| crystal | space group | method | static dielectric constant |
|---|---|---|---|
| AlGaCu2Se2S2 | C2, No. 5 | r2SCAN | 10 |
| CaHg2B6O12 | C2 | HSE06 | 6 |